DFT results

According to r2SCAN meta-GGA, Ba$_2$GeP$_4$ (space group I$\bar{4}$2d, no. 122) (temperature: 300) has a lattice thermal conductivity along the most conductive direction at room temperature (BTE, r2SCAN) of 1.92 W/m-K, a κ$_L$ (avg., isotopically pure, 300 K, r2SCAN-BTE) of 1.77 W/m-K, a four-phonon scattering rate of heat-carrying phonons normalized to their total rate at room temperature (Boltzmann equation, r2SCAN functional) of 6.3 %, a phonon mean free path at which the normalized cumulative κ$_L$ reaches 0.5 (BTE with r2SCAN, T = 300 K) of 24.4 nm, a κ$_L$ along a at room temperature (BTE, r2SCAN) of 1.92 W/m-K and a r2SCAN lattice thermal conductivity κ$_L$ in the b direction at room temperature from the phonon Boltzmann equation of 1.92 W/m-K.
At the r2SCAN meta-GGA level, SnGeTe$_2$ (space group Cm, no. 8) (temperature: 300) shows a lattice thermal conductivity along the most conductive direction at room temperature (BTE, r2SCAN) of 1.98 W/m-K, a κ$_L$ (avg., isotopically pure, 300 K, r2SCAN-BTE) of 1.66 W/m-K, a four-phonon scattering rate of heat-carrying phonons normalized to their total rate at room temperature (Boltzmann equation, r2SCAN functional) of 14.1 %, a phonon mean free path at which the normalized cumulative κ$_L$ reaches 0.5 (BTE with r2SCAN, T = 300 K) of 11.2 nm, a κ$_L$ along a at room temperature (BTE, r2SCAN) of 1.05 W/m-K and a r2SCAN lattice thermal conductivity κ$_L$ in the b direction at room temperature from the phonon Boltzmann equation of 1.96 W/m-K.